Calculated properties

r²SCAN predicts that monoclinic Ge2O3 (#14) has a calculated density of 5.860 g/cm³, an average nearest-neighbor distance of 1.900 angstrom, an a of 6.866 angstrom, a lattice constant b of 4.901 angstrom, a c-axis length of 7.135 angstrom and an angle β between the conventional lattice vectors a and c of 114.1 deg.
r²SCAN gives NaZn3Al (P6/mmm) a calculated density of 4.676 g/cm³, an average nearest-neighbor distance of 2.641 angstrom, an a of 5.515 angstrom, a c-axis length of 6.635 angstrom and an average distance from the Zn site to its 2 nearest neighbors of 2.554 angstrom.